{"formula": "Sr2CdAs2", "sg": "Cmc21, no. 36", "xc": "fully quasi-harmonic phonons in HSE06 (with r2SCAN's k-mesh correction)", "average linear thermal expansion coefficient at 300 K (HSE06, full QHA) [ppm/K]": 15.6}
{"formula": "CaNbO4", "sg": "P21/c, no. 14", "xc": "r²SCAN", "ΔE_f [eV per atom]": -2.9}
{"formula": "KNbWO6", "sg": "Ima2, no. 46", "xc": "r2SCAN+rVV10", "cell volume per atom [A^3/atom]": 16}
{"formula": "(1 0 -1)-oriented GeI2Br2 surface", "sg": "C2/c, no. 15", "xc": "r2SCAN+rVV10", "surface energy [J/m^2]": 0.1}